Simulation summary

Pmc21 MgZnO2 doped with 2.6×10^21 cm^-3 Zr on Mg sites (12.5% substitution) (ordered alloy, periodic array of neutral dopants, at the undoped r2SCAN lattice, site symmetry m, no spin-orbit coupling) was studied in HSE06 on r2SCAN geometries (remark: not checked against measurements; the host is distorted throughout the cell; another form is close in energy, and other methods may prefer it; one dopant per cell can't show mixed charge states), where its number of delocalized host-band carriers per dopant atom equals 0.00. Within LAK on r2SCAN geometries, InGaZnO4 (R3m) with Y on 11.1% of the In sites (1.4×10²¹ cm⁻³) (crystal with Ga and Zn in separate layers, periodic array of neutral dopants, at the undoped r2SCAN lattice, no spin-orbit coupling) (remark: not checked against measurements) is found to have a number of delocalized host-band carriers per dopant atom of 0.00. Within TASK on r2SCAN geometries, rutile GeO2:Zr (P42/mnm) with Zr_Ge on 4.17% of Ge sites, 1.5×10²¹ cm⁻³ (periodic array of neutral dopants, at the undoped r2SCAN lattice, no spin-orbit coupling) (remark: not checked against measurements) is found to have a number of delocalized host-band carriers per dopant atom of 0.00. heavily doped InGaZnO4 (R3m) in which 1.4×10²¹ manganese atoms per cm³ replace 11.1% of the zinc atoms (crystal with Ga and Zn in separate layers, periodic array of neutral dopants, at the undoped r2SCAN lattice, no spin-orbit coupling) was studied in DFT (r2SCAN) (remark: not checked against measurements; one dopant per cell can't show mixed charge states), where its number of delocalized host-band carriers per dopant atom equals 0.00.